Q: What does PBE give for MgZn5Se6 (magnesium zinc selenide) (Cm, No. 8)?
A: The mean distance between the selenium site and the 4 closest atoms is 2.505 Å.

Task: estimate the PBEsol result for MgCdZn2Se4 (magnesium cadmium zinc selenide) (Cm, No. 8).
Answer: mean distance between the selenium site and the 4 closest atoms 2.527 Å